First-principles data

## clinocervantite (SbO2)
PBEsol results
lowest ω_opt(Γ) (< 0 if imaginary): 84.94 1/cm
mean electronic dielectric constant ε_∞: 5.429
n_∞ (orientational average): 2.330
lab value: SbO2 (cervantite, Pna21): refractive index = 2 (at 589 nm, single value listed)

## SrNiS3 in P6_3/mmc
PET-MAD-S 1.6 (machine-learned potential) results
lowest ω_opt(Γ) (< 0 if imaginary): 13.33 1/cm

## PbFI, 2D sheet, uniaxial ΔL/L_0 = +2% along the in-plane direction orthogonal to a shortest lattice vector
LDA results
lowest ω_opt(Γ) (< 0 if imaginary): 42.34 1/cm

## MnCoPtAl in F-43m
PBEsol results
lowest ω_opt(Γ) (< 0 if imaginary): 185.0 1/cm

## AgCu3Zn4 in P4/mmm
PBEsol results
lowest ω_opt(Γ) (< 0 if imaginary): 87.52 1/cm

## Al8N7As in Fmm2
PET-OMAD-S+D3(BJ) (machine-learned potential) results
lowest ω_opt(Γ) (< 0 if imaginary): 123.3 1/cm

## Ru2As3N in Pm
PET-MAD-S 1.6 (machine-learned potential) results
lowest ω_opt(Γ) (< 0 if imaginary): 135.7 1/cm

## PtCo8 in I4/mmm
EAM (force field) results
lowest ω_opt(Γ) (< 0 if imaginary): 119.5 1/cm